Calculated properties

When O on P's site next to Si on Ga's site in zinc-blende GaP (space group F-43m) (charge -1, spin 1/2, about C1 symmetry, nucleus: Ga with 4 P at 2.37 to 2.39 Å, 7.09 Å from the atom with the most spin) is calculated with PBEsol on HSE06 geometries (remark: this charge is never the stable one), the N↑ − N↓ in the atom's Voronoi cell is 0.034 electrons.